Simulation summary

* SrPb2SeS2 (Immm), carriers: holes: HSE06 with spin-orbit coupling where it matters, averaged at 300 K, over all directions average hole effective mass (HSE06) 0.31 m_e
* K₂CsP (P3̄m1, no. 164): HSE06 with spin-orbit coupling where it matters, averaged at 300 K average hole effective mass (HSE06) 4.11 m_e